DFT results

A sheet of Sn3ZnO4 (space group Amm2) (1 layer) was studied in BEEF-vdW, where its effective mass of electrons equals 2.03 m_e.
Within DFT (PBEsol), ordered Ba<sub>0.5</sub>Sr<sub>0.25</sub>Ca<sub>0.25</sub>S (space group Cmmm) (remark: doubtful) is found to have an effective mass of electrons of 0.42 m_e.
Within DFT (PBEsol), ordered Cd<sub>0.5</sub>Mg<sub>0.5</sub>S<sub>0.25</sub>Se<sub>0.75</sub> (space group Cm) is found to have an effective mass of electrons of 0.14 m_e.
Within rVV10, a sheet of TaOI2 (space group C2/m) (1 layer) (remark: doubtful) is found to have an effective mass of electrons of 0.79 m_e.
RbBrF<sub>2</sub> (space group R-3m) was studied in optB88-vdW, where its effective mass of electrons equals 0.99 m_e.
Mo3TeSSe4 (space group Cm, no. 8) was studied in TPSS (remark: doubtful), where its effective mass of electrons equals 0.63 m_e.
Within r2SCAN+rVV10, SnZnSSe (space group P3m1) is found to have an effective mass of electrons of 0.58 m_e.
A 2D sheet of GaAlS<sub>3</sub> (space group Cmc2<sub>1</sub>) (2 layers thick) was studied in HSEsol, where its effective mass of electrons equals 0.32 m_e.